Experiment gives CdS (P63mc) a formation enthalpy of -161.9 kJ/mol (single crystal, 298 K). At the PBEsol level, cadmium(II) sulfide (space group P63/mmc, hexagonal) shows an energy of formation of -0.52 eV/atom.

According to r2SCAN, TaRhIr2 (space group P4/mmm) (remark: doubtful: it includes the strain energy of another functional's geometry) has an energy of formation of -0.72 eV/atom.

At the PBE+U level, V3BiO4F6 (space group I4/mmm, tetragonal) shows an energy of formation of -2.58 eV/atom.

In the lab, YN (Fm-3m) shows a formation enthalpy of -301 kJ/mol (298 K). At the WC level, yttrium mononitride (space group P-6m2, hexagonal) shows an energy of formation of -1.62 eV/atom.

According to PBE+U, NaCuFeO2 (space group Pnma, orthorhombic) has an energy of formation of -1.32 eV/atom.

According to PBE+U, SrCo3Ru4O12 (space group Im-3, cubic) has an energy of formation of -1.57 eV/atom.

According to PBEsol, Sb2Ga2PAs3 (space group R3m, rhombohedral) has an energy of formation of 0.05 eV/atom.

According to PBE, NiMo (space group P4/mmm, tetragonal) has an energy of formation of 0.00 eV/atom.